Crystal  Space group  Theory  Result
K2Na2BeP2  R-3m  HSEsol  formation energy per atom -0.40 eV per atom
CuAgK2O4  #65  r²SCAN+rVV10  formation energy per atom -0.99 eV per atom
Rh3Th2Ge  #194  r2SCAN  formation energy per atom -0.90 eV per atom
NiMgNa2F6  #7  r²SCAN+U  volume per atom 11.5 Å^3/atom
NbSeBr3  #15  HSE06  calculated E_gap 1.73 eV
ZnCd3  #166  r2SCAN  net spin moment 0.00 Bohr magnetons per atom
V6PdSi  Pm-3  r2SCAN  formation energy per atom -0.30 eV per atom
TaTcO4  P-1  r2SCAN  formation energy per atom -2.32 eV per atom